| formula | symmetry | functional | result |
|---|---|---|---|
| LaInTe | P4/nmm | PBEsol+D3(BJ) | average DOS within approximately ±0.2 eV of the Fermi level 0.855 states/eV per atom |
| AgMgTi4Zr6 | No. 139 | HISS | atomic volume 20.7 Å^3/atom |